Simulation summary

r2SCAN+rVV10 gives strontium- and hafnium-codoped wurtzite GaN, with 12.5% and 12.5% of cation sites occupied, respectively (zero stress, single Ga36Sr6Hf6N48 SQS, monodomain state) (remark: this method missed its lab check) a piezoelectric strain constant d33 of 6.0 pm/V, a piezoelectric strain constant d31 of -2.9 pm/V, a piezoelectric strain constant d15 of -4.6 pm/V and a d33,f piezo coefficient of a clamped thin film (c-axis direction) of 3.65 pm/V.
PBEsol predicts that wurtzite-type Al0.75Sc0.25N containing 4.17 at.% substitutional phosphorus on an anion basis (zero stress, single Al36Sc12P2N46 SQS, monodomain state) (remark: the same calculation in r2SCAN+rVV10 missed its lab check) has a piezoelectric strain constant d33 of 14.2 pm/V, a piezoelectric strain constant d31 of -5.3 pm/V, a piezoelectric strain constant d15 of -2.9 pm/V and a d33,f piezo coefficient of a clamped thin film (c-axis direction) of 8.98 pm/V.
HSE06 predicts that Y-substituted wurtzite GaN (16.7% cation-site substitution) (zero stress, single Ga40Y8N48 SQS, monodomain state) (remark: the same calculation in r2SCAN+rVV10 missed its lab check) has a piezoelectric strain constant d33 of 7.3 pm/V, a piezoelectric strain constant d31 of -3.3 pm/V, a piezoelectric strain constant d15 of -4.1 pm/V and a d33,f piezo coefficient of a clamped thin film (c-axis direction) of 4.73 pm/V.
PBEsol predicts that ZrO2 (polar orthorhombic, Pca2_1) co-doped with Y on 6.25% and Ga on 6.25% of cation sites, with charge-compensating vacancies on 3.12% of the O sublattice (fully relaxed (zero stress), one Zr28Y2Ga2O62 SQS realization, single ferroelectric domain, Voigt axes 1 ∥ long lattice vector and 3 ∥ P counted from fluorite) (remark: not checked against measurements; functionals disagree widely) has a piezoelectric strain constant d33 of -5.0 pm/V and a d33,f piezo coefficient of a clamped thin film (c-axis direction) of -4.73 pm/V.